Simulation summary

Q: What does BEEF-vdW give for the (100) surface of Ta2VRu5 (Pbam) (10.7 Å film)?
A: The E_vac − EF is 4.3 eV.

Q: What does r2SCAN+rVV10+SOC give for the (100) surface of CaCu2GeSe4 (I-42m) (6.1 Å film) (remark: doubtful: it includes the strain energy of another functional's geometry)?
A: The surface energy γ is 0.7 J/m2.

Task: estimate the r2SCAN result for Ba₂Au₃ intermetallic (R3̄m, No. 166).
Answer: length of lattice vector a 4.816 Å, c 23.95 Å, volumetric mass density 8.963 g/cc, mean NN distance 3.142 Å and closest atom–atom distance 2.782 Å

Q: What does HSE06 give for a (112̄0) slab of Hf₂GaN (hafnium gallium nitride) (R3̄m, No. 166) (t_film = 6.4 Å)?
A: The E_vac − EF is 3.3 eV.

Task: estimate the HSE06 result for Sn substituting for Ga (next to 1 Ga and 3 Te) in a sheet of Ga2TeS (1 in 18) (remark: doubtful: it includes the strain energy of another functional's geometry).
Answer: substitutional energy 1.6 eV

Q: What does SOGGA11 give for BaGeP₂ (I4̄2d, No. 122)?
A: The modulus of rigidity (Hill average) is 22.62 GPa, the E_Hill is 57.97 GPa, the c11 is 97.96 GPa, the c12 is 44.39 GPa, the c13 is 23.47 GPa and the c33 is 50.33 GPa.

Task: estimate the HISS result for a (001) slab of Hf₂V₂C₃ (hafnium vanadium carbide) (C2/m, No. 12) (t_film = 10.0 Å) (remark: doubtful).
Answer: E_vac − EF 4.2 eV

Q: What does HSE06 give for Sc₂BiO (scandium bismuth oxide) (P4/nmm, No. 129) (remark: doubtful: it includes the strain energy of another functional's geometry)?
A: The enthalpy of formation is -1.9 eV atom⁻¹.

Q: What does HISS give for PdSbF₆(001) (Fm3̄m, No. 225) (t_film = 8.3 Å)?
A: The theoretical energy band gap is 0.0 eV.

Q: What does PBEsol+SOC give for neutral interstitial Ca in CaFeTeO₆ (P312, No. 149) (calculated in a cell of 27 atoms)?
A: The net spin magnetisation per cell is 4.012 μB, the maximum local spin moment is 1.241 μB and the maximum absolute local orbital moment is 0.241 μB.

Q: What does AM05 give for Y₂Sc₁₂Se₁₅S (P4̄m2, No. 115)?
A: The DOS within ~0.4 eV of EF is 0.454 states/eV per atom.

Task: estimate the vdW-DF3-opt1 result for a (100) slab of TaNi₅ intermetallic (Cmmm, No. 65) (t_film = 7.2 Å).
Answer: DOS within ~0.2 eV of EF 0.868 states/eV per atom